First-principles data

Task: estimate the RPBE ΔSCF on r2SCAN+rVV10 geometries result for a surface Ti atom (bonded to 5 N, and to O of the adsorbate; 0.1 Å below the adsorbate-free surface's top heavy atom; one of 2 alike) beside reacted hexafluoroacetylacetone (enol) (split into C5H2F5O2 (on Ti) and F (on Ti)) on clean TiN(100) surface (areal coverage of 0.86 per square nanometer) (remark: its lab check passed, but had no case like this; its calibration, in a metal, may not carry over; other products may be lower).
Answer: Ti 2p3/2 binding energy (referenced to the Fermi level, calibrated to one measured line) 454.90 eV